First-principles data

| crystal | symmetry | system | functional | remark | result |
|---|---|---|---|---|---|
| hexagonal ZnTe | #186 | - | PBEsol | - | lowest optical phonon at the zone centre (negative if imaginary) 39.02 cm⁻¹ |
| Mo6PbS8 | R-3 | +2.4% biaxial strain in the (0001) plane, other dimensions held | PBEsol | doubtful | density of states within about 0.4 eV of the Fermi level 0.502 states/eV per atom |
| AlBAs2 | #156 | - | PBE+D3 | - | volume 18 Å³ per atom |
| YScGaN3 | #44 | - | rSCAN | - | mean electron effective mass 0.39 electron masses |
| NbWCo4 | F-43m | +1.5% uniaxial strain along [001] | PBEsol | - | density of states within about 0.2 eV of the Fermi level 1.684 states/eV per atom; spin polarisation near the Fermi level -8.09 %; energy relative to the unstrained cell 1.912 meV/atom; uniaxial stress, positive in tension 4.201 GPa |
| L11 PtPd | #166 | - | AM05 | - | density of states within about 0.2 eV of the Fermi level 1.961 states/eV per atom; mean Fermi velocity 3.303 10⁵ m/s |
| BiSb3Se3Te3 | - | sheet, +3% uniaxial strain in its plane, at right angles to a shortest lattice vector, other dimensions held | PBEsol | - | mean distance to the nearest neighbour 2.863 Å; height between the outermost atoms 7.228 Å; shortest distance from Se to its first shell of neighbours 2.708 Å; longest distance from Se to its first shell of neighbours 2.935 Å |
| Ni2GaSb | #31 | +3.6% (001) biaxial strain, out-of-plane dimension fixed | PBEsol | - | mean distance to the nearest neighbour 2.474 Å; shortest distance from Sb to its first shell of neighbours 2.520 Å; longest distance from Sb to its first shell of neighbours 2.679 Å |
| cristobalite-type BPO4 | #82 | - | r²SCAN | without LO-TO splitting | highest zone-center phonon frequency 1128 cm⁻¹ |
| ScIn3O6 | #146 | - | PET-OMat-S (machine-learned potential) | - | shear modulus (Hill average) 63.29 GPa; Young's modulus (Hill average) 167.0 GPa; elastic constant C11 265.7 GPa; elastic constant C12 133.5 GPa; elastic constant C13 103.3 GPa; elastic constant C33 201.3 GPa |
| beta-Ge3N4 | P63/m | -1.5% uniaxial strain along [1-100] | HSE06@PBE | - | theoretical band gap 3.7 eV |
| Hg4S3Te | #8 | - | PBEsol | - | formation energy -0.1 eV per atom |